rutile titanium(IV) oxide [#136], Sn at the Ti position (Sn_Ti) by HSE06 → nearest-neighbor Sn-O distance (charge state +2) 1.94 angstrom, off-centre displacement of the Sn atom at charge +2 0.28 angstrom, nearest-neighbor Sn-O distance (charge state +1) 2.00 angstrom, off-centre displacement of the Sn atom at charge +1 0.08 angstrom, nearest-neighbor Sn-O distance (charge state 0) 2.04 angstrom, off-centre displacement of the Sn atom at charge 0 0.00 angstrom
monoclinic zirconium(IV) oxide [#14], Sn at the Zr position (Sn_Zr) by HSE06 (remark: this charge state isn't settled) → nearest-neighbor Sn-O distance (charge state +2) 2.02 angstrom, off-centre displacement of the Sn atom at charge +2 0.24 angstrom, nearest-neighbor Sn-O distance (charge state 0) 2.04 angstrom, off-centre displacement of the Sn atom at charge 0 0.06 angstrom, nearest-neighbor Sn-O distance (charge state -2) 2.15 angstrom, off-centre displacement of the Sn atom at charge -2 0.13 angstrom